InGaAlAs3 (P3m1), (11-20) surface, 8.3 Å film
functional: DFT (PBEsol)
theoretical smallest direct gap: 1.400 eV

trigonal PtPI (P3m1), ultrathin sheet, layer count 4
functional: PW91
remark: doubtful
work function: 4.27 eV

KCu3S2 (C2/m), (100) surface, 6.6 Å film
functional: DFT (PBEsol)
work function: 3.36 eV

monoclinic Mg₆SeSTe₄ (Cm)
functional: HSEsol
remark: doubtful: it includes the strain energy of another functional's geometry
energy of mixing from Mg3SeTe2 and Mg3STe2 in the C2/m structure: 0.845 meV/atom

B2 muriate of potash (Pm3̄m), (110) face, 13.6 Å thick film
functional: HSE06@PBE
electron affinity: 1.12 eV
measured: KCl (Fm-3m): electron affinity 0.38 eV (single crystal, additively coloured crystal with K colloids, 300-450 C, assuming metal work function 2.2 eV, electronic conductivity temperature dependence)

InGaPAs (Pm)
functional: DFT (PBE)
remark: doubtful: it includes the strain energy of another functional's geometry
energy of mixing from In2PAs and Ga2PAs in the Pmn21 structure: 15.04 meV/atom

rhombohedral iron palladium (FePd) (R3̄m), (112̄0) face, 8.1 Å thick film
functional: DFT (PBE)
net magnetic moment: 1.66 μB per atom

monoclinic ordered Si₀.₅Ge₀.₅ (C2/c), neutral Ge vacancy defect (Vac_Ge), cell size N_atoms = 32
functional: DFT-LDA
density of states within about 0.4 eV of the Fermi level: 0.208 states/eV per atom